[PBEsol on rescaled r²SCAN geometries] an extra H atom in amorphous Ti35Al15N50, in one cell, at the highest saddle of the easiest endless path, with nearby atoms Ti 1.73, Ti 1.84, N 2.23 Å away, without zero-point energy (remark: not checked against measurements; for H in metallic glasses such barriers are mostly above the measured ones; a learned potential made the glass): activation energy for permeation per atom relative to H₂ gas = 1.12 eV, activation energy of the diffusion coefficient = 1.83 eV
[PBEsol on rescaled r²SCAN geometries] additional Cl atom in a-Ti₃₅Si₂₂N₄₃, in one cell, at the highest saddle of the easiest endless path, with nearby atoms Ti 2.37, Ti 2.38, N 2.42, N 2.42, Ti 2.44, N 2.49, Ti 2.55 Å away, without zero-point energy (remark: not checked against measurements; for H in metallic glasses such barriers are mostly above the measured ones; a learned potential made the glass): activation energy for permeation per atom relative to Cl₂ gas = 2.56 eV
[RPBE on rescaled r²SCAN geometries] additional O atom in a-Ta₃₆Si₁₄N₅₀, not ZPE-corrected, mean across cells (remark: not checked against measurements; one hop may have a higher saddle; the chain of hops may not join up in DFT; a cell of the glass isn't fully settled; leaves out a cell with no converged saddle; for H in metallic glasses such barriers are mostly above the measured ones; a learned potential made the glass): permeation activation energy E_P per atom relative to O₂ gas in its triplet state = -1.08 eV
[DFT-r2SCAN] additional N atom in a-W₂N, not ZPE-corrected, mean across cells (remark: not checked against measurements; the glass itself settled at a saddle, which makes this unsure; leaves out a cell with no converged saddle; exchange with the host's own atoms wasn't searched, and may be easier; for H in metallic glasses such barriers are mostly above the measured ones; a learned potential made the glass): activation energy for permeation per atom relative to N₂ gas = 1.17 eV
[PBEsol on rescaled r²SCAN geometries] an extra N atom in amorphous Ru50Ta50, in one cell, at the highest saddle of the easiest endless path, with nearby atoms Ru 2.02, Ta 2.03, Ru 2.06, Ta 2.12, Ta 2.21, Ta 2.57 Å away, without zero-point energy (remark: not checked against measurements; for H in metallic glasses such barriers are mostly above the measured ones; a learned potential made the glass): activation energy for permeation per atom relative to N₂ gas = -0.35 eV, activation energy of the diffusion coefficient = 1.66 eV
[RPBE on rescaled r²SCAN geometries] additional O atom in a-Ta₅₀Si₂₀N₃₀, one simulation box, energy maximum along the lowest-barrier percolating route, surrounded by Ta at 1.96, 1.96 and 1.97 Å, before zero-point correction (remark: not checked against measurements; for H in metallic glasses such barriers are mostly above the measured ones; a learned potential made the glass): permeation activation energy E_P per atom relative to O₂ gas in its triplet state = -0.64 eV
[RPBE on rescaled r²SCAN geometries] an extra O atom in amorphous TaC, mean over cells, without zero-point energy (remark: not checked against measurements; for H in metallic glasses such barriers are mostly above the measured ones; a learned potential made the glass): permeation activation energy E_P per atom relative to O₂ gas in its triplet state = -0.03 eV
[PBEsol on rescaled r²SCAN geometries] additional C atom in a-TiSi, in one cell, at the highest saddle of the easiest endless path, with nearby atoms Si 1.89, Ti 1.99, Ti 2.00, Ti 2.08 Å away, without zero-point energy (remark: not checked against measurements; for H in metallic glasses such barriers are mostly above the measured ones; a learned potential made the glass): activation energy of permeation (per atom, from diamond) = 1.60 eV, activation energy of the diffusion coefficient = 2.15 eV
[DFT-r2SCAN] an extra Cl atom in amorphous Ta2N, in one cell, at the highest saddle of the easiest endless path, with nearby atoms Ta 2.37, Ta 2.37, Ta 2.37, Ta 2.38, Ta 2.63, Ta 2.78 Å away, without zero-point energy (remark: not checked against measurements; a cell of the glass isn't fully settled; for H in metallic glasses such barriers are mostly above the measured ones; a learned potential made the glass): activation energy for permeation per atom relative to Cl₂ gas = 2.85 eV, activation energy of the diffusion coefficient = 3.64 eV
[PBEsol on rescaled r²SCAN geometries] an extra O atom in amorphous Ta2N, in one cell, at the highest saddle of the easiest endless path, with nearby atoms Ta 1.98, Ta 1.99, Ta 2.20 Å away, without zero-point energy (remark: not checked against measurements; for H in metallic glasses such barriers are mostly above the measured ones; a learned potential made the glass): permeation activation energy E_P per atom relative to O₂ gas in its triplet state = -2.25 eV
[PBEsol on rescaled r²SCAN geometries] additional B atom in a-Ta₂N, in one cell, at the highest saddle of the easiest endless path, with nearby atoms N 2.13, Ta 2.15, Ta 2.19, Ta 2.26, Ta 2.31, Ta 2.63 Å away, without zero-point energy (remark: not checked against measurements; for H in metallic glasses such barriers are mostly above the measured ones; a learned potential made the glass): activation energy of permeation (per atom, from α-rhombohedral B) = 1.85 eV, activation energy of the diffusion coefficient = 3.47 eV
[PBEsol on rescaled r²SCAN geometries] an extra H atom in amorphous TaN, in one cell, at the highest saddle of the easiest endless path, with nearby atoms N 1.31, Ta 1.90, Ta 2.38 Å away, without zero-point energy (remark: not checked against measurements; for H in metallic glasses such barriers are mostly above the measured ones; a learned potential made the glass): activation energy for permeation per atom relative to H₂ gas = 0.96 eV, activation energy of the diffusion coefficient = 1.54 eV
[RPBE on rescaled r²SCAN geometries] additional O atom in a-Ir₄₅Ta₅₅, in one cell, at the highest saddle of the easiest endless path, with nearby atoms Ta 2.01, Ta 2.04, Ta 2.12, Ir 2.21 Å away, without zero-point energy (remark: not checked against measurements; for H in metallic glasses such barriers are mostly above the measured ones; a learned potential made the glass): permeation activation energy E_P per atom relative to O₂ gas in its triplet state = -0.91 eV
[RPBE on rescaled r²SCAN geometries] additional H atom in a-W₂N, one simulation box, energy maximum along the lowest-barrier percolating route, surrounded by W at 1.77, 1.83 and 1.86 Å, before zero-point correction (remark: not checked against measurements; for H in metallic glasses such barriers are mostly above the measured ones; a learned potential made the glass): activation energy for permeation per atom relative to H₂ gas = 1.14 eV
[PBEsol on rescaled r²SCAN geometries] additional O atom in a-Ti₄₂Si₈N₅₀, not ZPE-corrected, mean across cells (remark: not checked against measurements; a saddle's energy may be too low, if the glass itself settled; for H in metallic glasses such barriers are mostly above the measured ones; a learned potential made the glass): permeation activation energy E_P per atom relative to O₂ gas in its triplet state = -2.02 eV, activation energy of the diffusion coefficient = 2.38 eV
[RPBE on rescaled r²SCAN geometries] an extra H atom in amorphous Ta36Si14N50, in one cell, at the highest saddle of the easiest endless path, with nearby atoms Si 1.55, Ta 1.79, N 2.06 Å away, without zero-point energy (remark: not checked against measurements; a cell of the glass isn't fully settled; for H in metallic glasses such barriers are mostly above the measured ones; a learned potential made the glass): activation energy for permeation per atom relative to H₂ gas = 1.14 eV, activation energy of the diffusion coefficient = 1.12 eV
[PBEsol on rescaled r²SCAN geometries] additional O atom in a-Al₆₀Ti₄₀, in one cell, at the highest saddle of the easiest endless path, with nearby atoms Al 1.83, Al 1.86, Ti 1.96, Ti 2.47 Å away, without zero-point energy (remark: not checked against measurements; for H in metallic glasses such barriers are mostly above the measured ones; a learned potential made the glass): permeation activation energy E_P per atom relative to O₂ gas in its triplet state = -3.17 eV, activation energy of the diffusion coefficient = 1.60 eV
[PBEsol on rescaled r²SCAN geometries] additional F atom in a-MoN, in one cell, at the highest saddle of the easiest endless path, with nearby atoms Mo 2.11, Mo 2.17, Mo 2.23, N 2.25 Å away, without zero-point energy (remark: not checked against measurements; for H in metallic glasses such barriers are mostly above the measured ones; a learned potential made the glass): activation energy for permeation per atom relative to F₂ gas = -0.54 eV, activation energy of the diffusion coefficient = 2.72 eV
[DFT-r2SCAN] additional C atom in a-Ru₅₀Ta₅₀, in one cell, at the highest saddle of the easiest endless path, with nearby atoms Ru 1.92, Ru 2.05, Ta 2.07, Ta 2.16 Å away, without zero-point energy (remark: not checked against measurements; for H in metallic glasses such barriers are mostly above the measured ones; a learned potential made the glass): activation energy of permeation (per atom, from diamond) = 1.12 eV, activation energy of the diffusion coefficient = 2.13 eV
[DFT-r2SCAN] additional H atom in a-Cu₅₀Zr₅₀, one simulation box, energy maximum along the lowest-barrier percolating route, surrounded by Zr at 1.95, 1.97 and 2.00 Å, before zero-point correction (remark: this method missed its lab check on diffusion barriers; for H in metallic glasses such barriers are mostly above the measured ones; a learned potential made the glass): activation energy for permeation per atom relative to H₂ gas = -0.44 eV, activation energy of the diffusion coefficient = 0.49 eV
[DFT-r2SCAN] an extra N atom in amorphous Ti37Al27C36, mean over cells, without zero-point energy (remark: not checked against measurements; for H in metallic glasses such barriers are mostly above the measured ones; a learned potential made the glass): activation energy for permeation per atom relative to N₂ gas = -0.61 eV
[DFT-r2SCAN] additional O atom in a-MoN, not ZPE-corrected, mean across cells (remark: not checked against measurements; an unconverged hop may be higher; leaves out a cell with no converged saddle; for H in metallic glasses such barriers are mostly above the measured ones; a learned potential made the glass): permeation activation energy E_P per atom relative to O₂ gas in its triplet state = -0.56 eV
[PBEsol on rescaled r²SCAN geometries] additional F atom in a-Ti₃₅Si₂₂N₄₃, in one cell, at the highest saddle of the easiest endless path, with nearby atoms Si 1.76, Ti 1.98, N 2.30 Å away, without zero-point energy (remark: not checked against measurements; for H in metallic glasses such barriers are mostly above the measured ones; a learned potential made the glass): activation energy for permeation per atom relative to F₂ gas = -1.80 eV
[PBEsol on rescaled r²SCAN geometries] additional Cl atom in a-WN, in one cell, at the highest saddle of the easiest endless path, with nearby atoms W 2.18, N 2.28, W 2.41, W 2.68 Å away, without zero-point energy (remark: not checked against measurements; for H in metallic glasses such barriers are mostly above the measured ones; a learned potential made the glass): activation energy for permeation per atom relative to Cl₂ gas = 4.76 eV
[PBEsol on rescaled r²SCAN geometries] additional H atom in a-Ni₅₀Zr₅₀, in one cell, at the highest saddle of the easiest endless path, with nearby atoms Ni 1.65, Zr 2.06, Zr 2.08, Zr 2.14 Å away, without zero-point energy (remark: the same calculation in r2SCAN missed its lab check on diffusion barriers; for H in metallic glasses such barriers are mostly above the measured ones; a learned potential made the glass): activation energy for permeation per atom relative to H₂ gas = -0.32 eV
[RPBE on rescaled r²SCAN geometries] additional H atom in a-WN, in one cell, at the highest saddle of the easiest endless path, with nearby atoms N 1.27, N 1.33, W 2.01, W 2.25, W 2.52 Å away, without zero-point energy (remark: not checked against measurements; for H in metallic glasses such barriers are mostly above the measured ones; a learned potential made the glass): activation energy for permeation per atom relative to H₂ gas = 1.38 eV, activation energy of the diffusion coefficient = 1.51 eV
[RPBE on rescaled r²SCAN geometries] an extra F atom in amorphous TaN, mean over cells, without zero-point energy (remark: not checked against measurements; an unconverged hop may be higher; leaves out a cell with no converged saddle; for H in metallic glasses such barriers are mostly above the measured ones; a learned potential made the glass): activation energy for permeation per atom relative to F₂ gas = -0.45 eV, activation energy of the diffusion coefficient = 2.69 eV
[DFT-r2SCAN] additional Cl atom in a-Ti₃₇Al₂₇C₃₆, in one cell, at the highest saddle of the easiest endless path, with nearby atoms Al 2.35, Al 2.44, Ti 2.46, Ti 2.47, Ti 2.86 Å away, without zero-point energy (remark: not checked against measurements; for H in metallic glasses such barriers are mostly above the measured ones; a learned potential made the glass): activation energy for permeation per atom relative to Cl₂ gas = 1.59 eV
[DFT-r2SCAN] an extra O atom in amorphous Ru37Ta37N26, in one cell, at the highest saddle of the easiest endless path, with nearby atoms Ru 2.01, Ta 2.01, Ta 2.02 Å away, without zero-point energy (remark: not checked against measurements; for H in metallic glasses such barriers are mostly above the measured ones; a learned potential made the glass): permeation activation energy E_P per atom relative to O₂ gas in its triplet state = -0.85 eV, activation energy of the diffusion coefficient = 2.93 eV
[PBEsol on rescaled r²SCAN geometries] additional F atom in a-TiSi, in one cell, at the highest saddle of the easiest endless path, with nearby atoms Ti 2.10, Ti 2.12, Ti 2.19, Si 2.28 Å away, without zero-point energy (remark: not checked against measurements; for H in metallic glasses such barriers are mostly above the measured ones; a learned potential made the glass): activation energy for permeation per atom relative to F₂ gas = -0.96 eV
[RPBE on rescaled r²SCAN geometries] an extra N atom in amorphous TaN, in one cell, at the highest saddle of the easiest endless path, with nearby atoms Ta 1.93, Ta 1.97, Ta 1.98 Å away, without zero-point energy (remark: not checked against measurements; exchange with the host's own atoms wasn't searched, and may be easier; for H in metallic glasses such barriers are mostly above the measured ones; a learned potential made the glass): activation energy for permeation per atom relative to N₂ gas = 1.57 eV, activation energy of the diffusion coefficient = 2.95 eV
[RPBE on rescaled r²SCAN geometries] additional H atom in a-TiSi, in one cell, at the highest saddle of the easiest endless path, with nearby atoms Si 1.72, Ti 1.78, Ti 1.80 Å away, without zero-point energy (remark: not checked against measurements; for H in metallic glasses such barriers are mostly above the measured ones; a learned potential made the glass): activation energy for permeation per atom relative to H₂ gas = 0.76 eV, activation energy of the diffusion coefficient = 1.10 eV